DFT results

crystal  space group  system  method  remark  E_f [eV per atom]
Zr6N6TeS2  P-31m  -  r2SCAN  -  -1.83
Ga4Se3S  Pmc21  sheet, 1 layer  r2SCAN+D4  -  -0.67
Ti2Ni2Sn intermetallic  P4_2/mnm, #136  -  PBEsol  -  -0.54
CoGa2  Cmcm  -  r2SCAN+rVV10  -  -0.16
magnesium platinum silver oxide (Mg2PtAg3O6)  C2/m, #12  -  mBEEF  doubtful: it includes the strain energy of another functional's geometry  -1.34
La2Ni2Zn intermetallic  Immm, #71  -  r2SCAN  -  -0.32
Pb8S2TeSe5  I4/mmm  -  MACE-MPA-0 (machine-learned potential)  -  -0.53
Co3Pd3Ni intermetallic  R3m, #160  -  vdW-DF2  doubtful: it includes the strain energy of another functional's geometry  0.22
lanthanum yttrium aluminum oxide (La4Y3AlO12)  P-1, #2  -  r2SCAN  -  -3.73
Pd2Ag2Al intermetallic  I4/mmm, #139  -  MS0  doubtful: it includes the strain energy of another functional's geometry  -0.54
Ta4Nb4Ru  I4/mmm  -  PBEsol  -  -0.10
cobalt nickel telluride (CoNi2Te2)  Ibam, #72  -  MS-B86bl  doubtful: it includes the strain energy of another functional's geometry  -0.12
AgP2F12  P-1  -  vdW-DF-cx  -  -2.23
ordered Sn0.5Ge0.5O2  Pmmm, #47  -  r2SCAN  -  -1.75
potassium gold silver oxide (K2AuAgO4)  Amm2, #38  -  r2SCAN  -  -0.84
tantalum molybdenum nitride (Ta2MoN3)  P-6m2, #187  -  r2SCAN  -  -0.99
Ga3PSb2  P3m1, #156  -  PET-OMat-S (machine-learned potential)  -  -0.17
magnesium hafnium oxide (Mg2HfO4)  C2/m, #12  -  HSE06  -  -3.17
tantalum cobalt iridium germanide (Ta4CoIr3Ge4)  R3m, #160  -  r2SCAN  -  -0.30
ordered CuGa0.75Al0.25O2  P-3m1, #164  -  PBEsol  -  -1.55
ordered Zn0.5Cd0.5Se  Pmn2_1, #31  -  HSE06  -  -0.75
lanthanum iridium antimonide (LaIrSb)  P-62m, #189  -  r2SCAN  -  -0.92
barium strontium copper arsenide (Ba2SrCu3As3)  R32, #155  -  r2SCAN  -  -0.90
Mg2Sc2Pd5Pt7 intermetallic  I-42m, #121  -  r2SCAN  -  -0.80